First-principles data

Within HSE06+D3(BJ)//r2SCAN+rVV10, a 2-atom Re cluster adsorbed on Si(111) whose top Si atoms each carry one CH3 (lowest-energy structure found, unreacted with the surface) (remark: the same calculation in r2SCAN+rVV10 missed its lab check; rests on an intact structure that is metastable against reacting with the surface) is found to have a binding energy per atom against isolated adatoms (positive if bound) of 1.10 eV, an energy to detach one atom as an isolated adatom of 2.20 eV and a binding energy per atom against free atoms (positive if bound) of 1.40 eV.

Within r2SCAN meta-GGA, Zn2SnO4 (P4122) with 3.12% of the Zn atoms replaced by Ti (7.7×10²⁰ cm⁻³) (ordered neutral dopants, site coordinated by 6 O, undoped-host r2SCAN lattice) (remark: not checked against measurements) is found to have a mean linear lattice strain if the cell were freed of 0.175 %, a lattice strain along c if the cell were freed of 0.114 %, a lattice strain perpendicular to c if the cell were freed of 0.205 %, a linear lattice strain per dopant density of 2.26 Å³ and a calculated change in the band gap from the dopants' lattice strain alone of -0.020 eV.

Nb3 cluster on Ti(0001) (lowest-energy structure found, unreacted with the surface) was studied in DFT (PBEsol) (remark: the same calculation in r2SCAN+rVV10 missed its lab check; the program warned about an electronic state; the slab's magnetism may be an artefact), where its binding energy per atom against isolated adatoms (positive if bound) equals 0.82 eV, its energy per atom relative to the bulk metal equals 0.77 eV and its binding energy per atom against free atoms (positive if bound) equals 6.93 eV.

heavily oxygen-doped AlN (P63mc, 6.25% of the nitrogen replaced, 3.0×10²¹ dopant atoms/cm³) (periodically doped with neutral impurities, r2SCAN cell parameters from before doping, excluding SOC) was studied in r2SCAN meta-GGA (remark: not checked against measurements; the sampled k-points may miss some valleys), where its Fermi level above the conduction band edge (undoped host with as many electrons in jellium) equals 0.996 eV.

Within r2SCAN meta-GGA, an O atom (bonded to 2 In, 1 Ga and 1 Zn at 1.94 to 2.24 Å) in a-InGaZnO (In:Ga:Zn = 1:3:2) (pristine structure from quench run 8) (remark: such values missed their lab check; a learned potential made the glass) is found to have a quadrupole coupling C_Q of ¹⁷O of -2.90 MHz and a field-gradient asymmetry η of 0.83.

Within ωB97M-V/SMD//B3LYP-D4, the reaction of the OH⁻ anion with MoO2(OH)–OMoO2OH (model compound for MoO3) that cleaves the Mo–O linkage in water (no additional explicit H2O molecules, 1 mol/L etchant, hydrolytic route) (remark: this method missed its lab check; the metal has fewer neighbors than in many solids, so may react far more easily than its film; the metal may hold too few waters; with so few waters the barrier may be far off; ωB97M-V's barriers on metals are below measured ones; forms with a further bridge, which can be much lower, were left out) is found to have a Gibbs energy barrier at 25 °C (largest rise from the reactants or any minimum reached first) of 19.3 kJ/mol and a log10 of the Eyring rate per bond in s⁻¹ (25 °C, 1 mol/L of etchant) of 9.4.

Hf-site Sc (Sc_Hf) in zircon-type hafnium orthosilicate (charge 0, spin 1/2, about C1 symmetry, nucleus: Sc with 8 O at 2.08 to 2.71 Å, part of the defect, 2.71 Å from the atom with the most spin) was studied in r2SCAN on HSE06 geometries (remark: not checked against measurements; a lower, rearranged state exists), where its quadrupole coupling eQVzz/h of ⁴⁵Sc equals -20.3 MHz.

Within r2SCAN+rVV10, the reaction H2 → H* + H* (dissociative adsorption) on RuO2(110) surface, no adsorbates or surface termination groups (1.18 nm² supercell) (remark: r2SCAN+rVV10's magnetism here may be an artefact) is found to have a H-H distance at the transition state (a bond that the reaction breaks) of 0.91 Å and a lower bound on the transition state's imaginary frequency of 953 cm-1.

the aqueous equilibrium [ReO3(OH)(H2O)] + C3H4O4 ⇌ [ReO3(C3H3O4)(H2O)2] (ligand, in any protonation state: malonate) was studied in r2SCAN-D4/SMD//B3LYP-D4 with no outer waters (remark: not checked against measurements, and ωB97M-V/SMD's mean absolute error on binding constants is 9.3 log units), where its log10 of the equilibrium constant at 25 °C equals -2.0.

The band of the antisymmetric Hf-O stretch of OH bonded to Hf (mixed with the bend of OH bonded to Hf; one mode per cell) at the reacting site before the step O-Hf(C5H5)(OH)2* + H2O → O-Hf(OH)3* + CpH (earlier: HfCp(NMe2)3 binds at O-H and loses NMe2 as HNMe2, then H2O replaces the grafted group's NMe2 with OH, releasing HNMe2 (twice)) on α-cristobalite SiO2(101) surface with 4.9 single silanol groups per nm² (1.6 nm² surface cell) was studied in rev-vdW-DF2, where its mean length of the stretching bonds equals 1.984 Å.

the reaction cyclo[CCHCHCHCH]* → cyclo[CCCHCHCH]* + H* on Al/Cu-terminated θ-CuAl2(101) was studied in rev-vdW-DF2 (remark: not checked against measurements), where its reaction energy (each species adsorbed separately) equals 0.25 eV.

An O atom (neighbours Zn at 1.93 Å (which has 4 O), Zn at 1.96 Å (5 O), Zn at 1.97 Å (4 O), In at 2.08 Å (5 O)) in a-InGaZnO (In:Ga:Zn = 3:2:1) (pristine structure from quench run 3) was studied in LAK ΔSCF on r2SCAN geometries (remark: not checked against measurements; a learned potential made the glass), where its core-level O 1s binding-energy shift (relative to its element's mean in the defect-free film) equals 0.25 eV.

Reacted ClF3 (split into Cl (on Al) and 3 × F (on Al)) on pristine aluminum (111) substrate (coverage 0.91 × 10¹⁴ cm⁻²) was studied in r2SCAN on r2SCAN+rVV10 geometries (remark: other products may be lower), where its work function with the adsorbate equals 4.85 eV.

Within optB88-vdW//rev-vdW-DF2, atomic H adsorbed on Ru(10-15) precovered with 2.4 acac per nm² (1.69 nm² cell, acac: acetylacetonate) (remark: the same calculation in rev-vdW-DF2 missed its lab check on clean surfaces; the clean surface's cell may differ in width) is found to have a change in adsorption energy from the clean surface (positive if weaker) of 0.12 eV.

The vacancy–N complex (Vac_Mg–N_O) in cubic magnesia (MgO) in No. 225 (charge 0, spin 1/2, about Cs symmetry, nucleus: Mg with 5 O at 2.03 to 2.16 Å and 1 N at 2.21 Å, 2.21 Å from the atom with the most spin, mean of 2 alike) was studied in PBEsol on HSE06 geometries (remark: this charge is never the stable one; the isotropic part lacks core polarization), where its isotropic ²⁵Mg hyperfine coupling a equals 2.65 MHz and its axial ²⁵Mg hyperfine coupling b (A∥ = a + 2b) equals -0.15 MHz.

The O atom (of those within 4 Å) whose 1s level changes most at an O vacancy (charge 0) in amorphous In-Zn-O with In:Zn = 1:5 was studied in LAK ΔSCF on r2SCAN geometries (remark: not checked against measurements; a learned potential made the glass; some sites may ionize in a larger cell; some sites include a lasting rearrangement of the glass), where its core-level O 1s binding-energy shift (relative to its element's mean in the defect-free film, mean over 24 sites) equals -0.04 eV, its core-level O 1s binding-energy shift (relative to its element's mean in the defect-free film, lowest of 24 sites) equals -0.65 eV, its core-level O 1s binding-energy shift (relative to its element's mean in the defect-free film, highest of 24 sites) equals 0.54 eV, its scatter (1σ) of the core-level O 1s binding-energy shift (over 24 sites) equals 0.34 eV, its core-level O 1s binding-energy shift (relative to its element's mean in the defect-free film, mean over the 9 sites where it's bonded to 1 In and 3 Zn) equals -0.02 eV and its core-level O 1s binding-energy shift (relative to its element's mean in the defect-free film, mean over the 8 sites where it's bonded to 4 Zn) equals 0.10 eV.

The Si–N complex (Si_Ga–N_O) in β-gallia in No. 12 (charge 0, at a 4-fold site of O and a 4-fold site of Ga, Cs symmetry, local vibrational mode: the 4th highest of 4) was studied in r2SCAN meta-GGA (remark: its lab check passed, but had no case like this; may lie within the host's longitudinal optical band), where its isotope shift of the harmonic wavenumber (¹⁵N in place of ¹⁴N at the defect's N) equals -1.3 cm-1.

Within HSE06 hybrid DFT, the Be–Fe complex (Be_i–Fe_Ga) in alpha-gallium(III) nitride (defect charge +1, total spin 2, approximate point group Cs) is found to have a net spin on all the Be atoms of -0.01 electrons, a net spin on all the Fe atoms of 3.59 electrons, a net spin on all the Ga atoms of 0.07 electrons and a net spin on all the N atoms of 0.34 electrons.

anatase TiO2 with 1 Bi for Ti and 1 interstitial H in 16 formula units (lowest arrangement found, stress-free, space group Pm, the ideal anatase cell's axes a ≤ b, single domain at 0 K and fixed strain) was studied in DFT (PBEsol) (remark: the same calculation in r2SCAN+rVV10 missed its lab check), where its permittivity between fields of ±1 MV/cm (along b) equals 59.5, its polarization induced by 1 MV/cm (along b) equals 5.18 μC/cm² and its energy density stored at 1 MV/cm (along b) equals 2.55 J/cm³.

the reaction of Ta(CH3)2Cl3 with HCl to form Ta(CH3)Cl4 and CH4 in the gas phase was studied in PBE0-D3(BJ)//ωB97X-D3(BJ) (remark: the same calculation in ωB97M-V missed its lab check on transition metals' reaction enthalpies), where its reaction enthalpy at 298 K equals -140.7 kJ/mol.

Within harmonic transition-state theory on RPBE//rev-vdW-DF2, the reaction RuCl2(CO)3* → RuCl(CO)3* + Cl* on Ru/Si-terminated CsCl-type RuSi(110) precovered with 4.1 I per nm² (supercell area of 0.97 nm²) (remark: may be too fast, as any rise to the separated fragments isn't counted) is found to have a log10 of the forward rate constant in s⁻¹ (200 °C) of 2.6, a log10 of the forward rate constant in s⁻¹ (300 °C) of 4.4 and a log10 of the forward rate constant in s⁻¹ (400 °C) of 5.7.

Within BEEF-vdW on rev-vdW-DF2 geometries, an ordered monolayer of the thiol C12H10S (R-SH → RS* + H*, R = biphenyl-4-yl, H* on a surface anion) on bare wurtzite ZnO(10-10) (remark: not checked against measurements; a small difference, which magnifies errors) is found to have a reaction energy per added molecule (on going from 2.39 to 2.98 per nm², negative if favourable) of -3.3 eV and a reaction energy per added molecule (on going from 2.98 to 3.98 per nm², negative if favourable) of -1.6 eV.

A Li interstitial defect (Li_i) in wurtzite indium(III) nitride (chemical potentials referenced to the elemental phases) was studied in r2SCAN with HSE06 band edges (remark: an unsure finite-size correction; a lower state may be missing; not checked against measurements), where its formation energy with Fermi level in mid gap equals -1.34 eV and its most stable charge with Fermi level in mid gap equals 1 e.

CH3CH2I(ads) → C2H5(ads) + I(ads) on Mo(110) at a Br precoverage of 5.3 nm⁻² (supercell area of 1.12 nm²) was studied in rev-vdW-DF2 (remark: this method missed its lab check on clean surfaces' barriers; the layer rearranges into a higher form than its reference, and a lower one may exist; any barrier to entering the layer is left out), where its energy of the transition state relative to the gas-phase reactant equals -0.45 eV.

The reaction O-H* + TiF4 → O-TiF3* + HF (first ligand exchange) on hydroxylated monoclinic HfO2(-111), with 2.3 terminal OH and 2.3 bridging OH per nm² (cell area 1.31 nm²) was studied in HSE06-D3(BJ)//r2SCAN+rVV10 (remark: not checked against measurements), where its adsorption energy before reaction (negative if bound) equals -2.97 eV, its reaction energy (from the separated reactants to the separated products) equals -2.02 eV, its reaction energy (from the separated reactants to the adsorbed products, before desorption) equals -2.59 eV and its desorption energy of the gaseous product equals 0.57 eV.

Within r2SCAN+rVV10, cleavage fracture on (001) planes in orthorhombic phosphorus (P) in No. 64 (black-P (A17) type, a < c < b, cut between atomic planes 0.76 Å apart) is found to have a rigid separation energy (at a rigid opening of 1.05 Å) of 0.949 J/m², a rigid separation energy (at a rigid opening of 1.4 Å) of 1.291 J/m², a rigid separation energy (at a rigid opening of 1.9 Å) of 1.636 J/m², a rigid separation energy (at a rigid opening of 2.6 Å) of 1.825 J/m², a rigid separation energy (at a rigid opening of 3.6 Å) of 1.914 J/m² and a rigid separation energy (rigidly separated, far apart) of 2.005 J/m².

An O atom (of a hydroxyl; neighbours Ga at 1.84 Å (which has 4 O), Zn at 2.08 Å (4 O); H at 0.981 Å; 0.98 Å from the defect) at interstitial H (charge +1; as a hydroxyl; nearest metals Ga at 2.4 Å, Zn at 2.5 Å, Ga at 3.0 Å, Ga at 3.1 Å and Ga at 3.2 Å) in amorphous Ga-Zn-O with Ga:Zn = 5:1 was studied in r2SCAN with half a core hole (remark: such values missed their lab check; a learned potential made the glass), where its shift of the onset of the O K-edge absorption (relative to the same atom without the defect) equals 1.75 eV and its shift of the centroid of the O K-edge absorption (relative to the same atom without the defect) equals 1.02 eV.

Within ωB97M-V/SMD//B3LYP-D4, the aqueous cleavage of the Si-N bond of SiCl(OH)2-NHSiH3 (a cluster model of nitride with leftover Cl) by H2PO4⁻ (plus 3 explicit H2O, etchant conc. 1 M, proceeding associatively) (remark: this method missed its lab check; the change with temperature is unreliable; ωB97M-V's Si-N barriers are far below those from measured etch rates) is found to have a Gibbs energy barrier at 80 °C (largest rise from the reactants or any minimum reached first) of 41.1 kJ/mol, a log10 of the Eyring rate per bond in s⁻¹ (80 °C, 1 mol/L of etchant) of 6.8, a Gibbs energy barrier at 160 °C (largest rise from the reactants or any minimum reached first) of 58.4 kJ/mol and a log10 of the Eyring rate per bond in s⁻¹ (160 °C, 1 mol/L of etchant) of 5.9.

Within RPBE//rev-vdW-DF2, Al(C2H5)3I* + Cu* ⟶ Al(C2H5)2I* + Cu(C2H5)* on the mixed Al-Cu termination of the η2 phase of CuAl, (001) with axes b < c < a (remark: this method puts whole depositions too far uphill) is found to have a reaction energy (each species adsorbed separately) of -0.62 eV.

V-doped β-Ga2O3 (C2/m, 1.67% of Ga sites substituted, 6.3×10²⁰ cm⁻³) (periodic neutral impurity centers, 6 O in the first coordination shell, pristine r2SCAN lattice vectors, non-SOC calculation) was studied in r2SCAN meta-GGA (remark: not checked against measurements), where its calculated mean energy of the lowest majority-spin V d level in the gap (above the valence band edge) equals 2.01 eV, its calculated bottom of the lowest majority-spin V d level in the gap (above the valence band edge) equals 2.01 eV, its calculated top of the lowest majority-spin V d level in the gap (above the valence band edge) equals 2.01 eV, its filling of the lowest majority-spin V d level in the gap equals 100 % and its share on V of the lowest majority-spin V d level in the gap equals 87 %.

an added chlorine atom in amorphous Ta50N32O18 (in equilibrium with ideal Cl2(g), most favorable site 50% filled, mean across cells) was studied in RPBE on rescaled r2SCAN geometries (remark: not checked against measurements; a cell of the glass isn't fully settled; a most stable site has a host atom moved to another place, and a lower one may have been missed; a learned potential made the glass), where its log10 of the gas pressure in bar (25 °C) equals -22.6, its log10 of the gas pressure in bar (100 °C) equals -16.2 and its log10 of the gas pressure in bar (400 °C) equals -5.0.

A Mn interstitial defect (Mn_i) in zircon (ZrSiO4) (at the chemical-potential limit giving the lowest formation energy, Δμ(Mn) = -0.03 eV (elemental reference)) was studied in r2SCAN with HSE06 band edges (remark: a lower state may be missing; an unsure finite-size correction; not checked against measurements), where its formation energy with Fermi level at valence band top (charge +4) equals -7.65 eV and its formation energy with Fermi level at valence band top (charge +3) equals -6.54 eV.